{"compound": "Ba3NaSbO6", "space_group": "R-3c", "method": "r2SCAN meta-GGA", "absolute value of eQV_zz/h at the barium nucleus [MHz]": 70.2, "highest NQR transition frequency for Ba [MHz]": 37.8, "electric field gradient (EFG) Vzz at antimony nuclei [×10²¹ V/m²]": -0.57, "electric field gradient asymmetry η at the antimony nucleus": 0.00, "absolute value of eQV_zz/h at the antimony nucleus [MHz]": 7.42, "highest NQR transition frequency for Sb [MHz]": 2.23}